First-principles data

Crystal & Symmetry & System & Theory & Remark & Result \\
\hline
tetragonal BaZn & No. 123 & constrained to the BaMg lattice & PBEsol & - & bulk resistivity × MFP, basal plane 16.31 10⁻¹⁶ Ω m²; c-axis resistivity scaling figure of merit (ρ0λ) 16.54 10⁻¹⁶ Ω m² \\
monoclinic In2Ga4AlAsSb6 & No. 8 & - & PBEsol & - & cell volume per atom 29.3 Å³ per atom \\
SnTa2O6 & C2/c & - & PBEsol & without LO-TO splitting & highest optical phonon frequency at Γ 903 cm-1 \\
InBiSe4 & P2/c & - & PBEsol & - & cell volume per atom 29.5 Å³ per atom \\